Computed values

Compound, Space group, System, Theory, Result
Ba2Ni2O5, "R-3m, no. 166", -, r2SCAN+U, crystal density 5.45 g/cc; formation energy with respect to competing phases 151 meV per atom
Mg2TaO4, "Pnnm, no. 58", -, r²SCAN, crystal density 6.44 g/cc; formation energy with respect to competing phases 132 meV per atom; cohesion energy 6.11 eV per atom
Cu2Ge3O8, "C2/m, no. 12", -, spin-polarised G₀W₀@HSE06, HSE06+G0W0 offset of the lowest empty d level above the conduction band minimum 0.00 eV
Co2Sb2O5, "P21/c, no. 14", -, r2SCAN+U+rVV10, formation energy -1.31 eV per atom
CuTaF8, "P21/c, no. 14", -, r2SCAN+rVV10, average volume per atom 12.9 Å³ per atom
ScTeI7, "P63/mmc, no. 194", -, r2SCAN+rVV10, crystal density 4.46 g/cc; formation energy with respect to competing phases 180 meV per atom; cohesion energy 2.41 eV per atom; DOS(EF) 0.26 per eV per atom
Be23Si5N22, Pm, -, derived from r2SCAN and from diffusion Monte Carlo on cohesion (with LDA's fixed nodes), E_coh/V (DMC) 0.733 eV/Å³
MgMnTa2Se6, "P1, no. 1", -, "the learned potential PET-OMATPES, at its own relaxed structure and not DFT's", "volume after relaxation with a machine learning potential 22.77 Å³ per atom; E_f (MLIP energies, MLIP-relaxed geometries) -1.013 eV per atom; ΔE_MLIP vs. competing phases (all phases MLIP-relaxed) 40 meV per atom"
LaTa2NbN6, "C2/m, no. 12", spin-restricted, r²SCAN, formation energy -1.32 eV per atom
HgZn2In4Se9, C2, -, r2SCAN+rVV10, rigidity modulus 19 GPa; Young's modulus 49 GPa
BaTi2Te4, "C2/m, no. 12", "double counting: fixed, bands: r2scan, kelvin: 300", "r2SCAN+DMFT at 300 K with a fixed double counting, paramagnetic", paramagnetic DMFT band gap 0.0 eV; largest PM-state long-lived site magnetic moment along one axis calculated with DMFT 0.61 Bohr magnetons; largest instantaneous local magnetic moment along one axis from DMFT 1.63 Bohr magnetons
Ir3BSb, I4/mmm, -, r2SCAN+rVV10, average volume per atom 15.1 Å³ per atom